* RuPtNi2Ge4 (Pm, no. 6): MACE-MPA-0 (machine-learned potential) frequency of the lowest Γ-point optical mode (negative values denote imaginary frequencies) 76.27 cm-1
* Pb2SSe (P4/nmm): rVV10 frequency of the lowest Γ-point optical mode (negative values denote imaginary frequencies) 16.42 cm-1
* 2H-SiC (P63mc, no. 186), biaxially strained by +2% in the (0001) plane: PBEsol frequency of the lowest Γ-point optical mode (negative values denote imaginary frequencies) 253.9 cm-1, average ε_∞ 7.247; vs measured: unstrained SiC (2H, P63mc): electronic permittivity = 6.51 (in the basal plane)
* SrSc2NbO6 (R32, no. 155): PBEsol frequency of the lowest Γ-point optical mode (negative values denote imaginary frequencies) -242.7 cm-1
* NaCl-type SnSb, biaxially strained by +0.8% in the (001) plane: PBEsol frequency of the lowest Γ-point optical mode (negative values denote imaginary frequencies) 74.38 cm-1
* LaWSb3 (Pbcm, no. 57): SevenNet-l3i5 (machine-learned potential) frequency of the lowest Γ-point optical mode (negative values denote imaginary frequencies) 18.06 cm-1
* MnPtNi6 (Fm-3m): PET-OMat-S (machine-learned potential) frequency of the lowest Γ-point optical mode (negative values denote imaginary frequencies) 103.8 cm-1
* MgPb2TeO6 (Fm-3m, no. 225), biaxially strained by -0.75% in the (001) plane: r2SCAN frequency of the lowest Γ-point optical mode (negative values denote imaginary frequencies) -111.0 cm-1
* ordered AlAs0.8Sb0.2 (I-4m2, no. 119), biaxially strained by +0.5% in the (001) plane: PBEsol frequency of the lowest Γ-point optical mode (negative values denote imaginary frequencies) 57.41 cm-1
* ordered Mg0.8Zn0.2Se (C2/m, no. 12): PBE frequency of the lowest Γ-point optical mode (negative values denote imaginary frequencies) 66.68 cm-1
* ordered InSe0.5S0.5 (R3m, no. 160): LDA frequency of the lowest Γ-point optical mode (negative values denote imaginary frequencies) 44.09 cm-1
* SnGe4Si (P3m1, no. 156): MACE-MPA-0 (machine-learned potential) frequency of the lowest Γ-point optical mode (negative values denote imaginary frequencies) 51.45 cm-1
* PbSi2C3 (P3m1, no. 156), under 1.5 GPa pressure: PET-OMat-S (machine-learned potential) frequency of the lowest Γ-point optical mode (negative values denote imaginary frequencies) 102.4 cm-1
* ordered In0.5Al0.5P0.5As0.5 (Pmm2, no. 25), using the InGaPAs cell parameters: MACE-MPA-0 (machine-learned potential) frequency of the lowest Γ-point optical mode (negative values denote imaginary frequencies) 86.31 cm-1
* PbSiO3 (R32, no. 155): PBE frequency of the lowest Γ-point optical mode (negative values denote imaginary frequencies) -91.75 cm-1
* TiW (Pm-3m, no. 221), +1.2% axial strain in the [111] direction: EAM (force field) frequency of the lowest Γ-point optical mode (negative values denote imaginary frequencies) 238.7 cm-1